* Zr-Mn-Al compound ZrMn4Al8 in I4/mmm, no. 139, (101) facet, terminated by Al over Al and Mn2Al2: DFT-r2SCAN vacuum work function 4.3 eV
* CuPdF6 (copper palladium fluoride) in P-1, no. 2: DFT-r2SCAN average volume per atom 12 Å3/atom
* Cu2 O2 S2 Sr2 Zn1 in I4/mmm, no. 139, (101) facet, terminated by S over Cu, from the bulk band edges: DFT-HSE06 valence band maximum below the vacuum level 4.6 eV
* beta-digallium triselenide in Cc, no. 9, As replacing Se, Wyck. 4a, frac. coords. 0.16 0.08 0.38: r2SCAN with HSE06 band edges (remark: further charges may be stable) acceptor ionization energy (−/0) 0.61 eV, (−/0) level's depth below the conduction band minimum 1.50 eV
* Ca2TiO4 (calcium titanium oxide) in Pnma, no. 62, N replacing O, 4c position, (x, y, z) = (0.05, 0.25, 0.72), growth chemical potentials minimizing the defect's E_form: r2SCAN with HSE06 band edges (remark: further charges may be stable) E_form (EF at midgap) 2.30 eV
* wurtzite ZnO in P63mc, interstitial O: r2SCAN with HSE06 band edges (remark: further charges may be stable) (2−/0) level relative to the valence band maximum 2.47 eV, (2−/0) level's depth below the conduction band minimum 0.05 eV
* Ge1 O4 Sn1 in Cmmm, no. 65, (110) facet, terminated by O over Sn, from the bulk band edges: DFT-HSE06 electron affinity 6.5 eV
* Mn-Co-Ga compound Mn2CoGa in Imm2, no. 44, (011) facet, terminated by Mn over Co: DFT-r2SCAN vacuum work function 3.8 eV
* Ba-Ag-Bi compound Ba8AgBi5 in I-4, no. 82, (100) facet, terminated by a half layer of AgBi over 2 Ba, from the bulk band edges: DFT-HSE06 valence band maximum below the vacuum level 3.5 eV
* bixbyite indium sesquioxide in Ia-3, no. 206, complex formed by Ga replacing In and a F interstitial defect: PBE0 (remark: Ga_In–F_i(+2) can rearrange into a lower defect; Ga_In–F_i can rearrange into a lower defect; F_i(+1) can rearrange into a lower defect; F_i can rearrange into a lower defect) pair binding energy for Ga_{In}[+] + F_{i}[+] ⇌ (Ga_{In}-F_{i})[2+] (positive if bound) 0.41 eV
* C2H7N4NaO2 in Pnma, no. 62, (010) facet, terminated by 2 H over O and H, from the bulk band edges: DFT-HSE06 electron affinity 0.1 eV
* BaV3O8 in P21/m, (10-1) surface, ending in O over V, O, 2 O and VO2: r2SCAN+U local moment on the vanadium atoms nearest the surface 0.55 Bohr magnetons